Im-3m Na(110) on P4/mbm Mo3B2(100) was studied in r2SCAN+rVV10, where its work of separation equals 1.58 J/m², its shortest distance across equals 2.73 Å and its contact potential equals -1.61 eV.
P42/nmc Zn3P2(100) on F-43m AlP(110) was studied in r2SCAN+rVV10 with HSE06 band edges, where its valence offset (film less substrate) equals 1.15 eV and its conduction offset (film less substrate) equals 0.0610 eV.
the hexagonal tungsten mononitride (10$\bar{1}$0)/trigonal tellurium (10$\bar{1}$0) interface was studied in r2SCAN+rVV10, where its shortest distance across equals 2.92 Å and its interface dipole equals 0.443 eV.
Within r2SCAN+rVV10 with HSE06 band edges, a film of tetragonal magnesium hydride (110) on tetragonal barium triselenide (100) is found to have a valence offset (film less substrate) of -1.59 eV and a conduction offset (film less substrate) of 1.43 eV.
Within r2SCAN+rVV10, chromium (110) in contact with calcium zirconate (001) (remark: this method failed a lab check: a work of adhesion's change between two substrates) is found to have a work of separation of 2.00 J/m², a work of adhesion (at most twice the metal's surface energy) of 2.00 J/m² and a contact angle of 111 degrees.
the cubic MgPd (100)/trigonal CaMg$_2$Bi$_2$ (0001) interface was studied in r2SCAN+rVV10 (remark: this method failed a lab check: work of separation), where its work of separation equals 1.99 J/m².
Ru(0001) on LaAlO3(10−14) (rhombohedral perovskite structure) was studied in r2SCAN+rVV10, where its spacing equals 1.89 Å.
the α-Ti$_3$AlC$_2$ (0001)/orthorhombic lanthanum yttrium oxide (110) interface was studied in r2SCAN+rVV10 (remark: this method failed a lab check: work of separation), where its work of separation equals 2.26 J/m².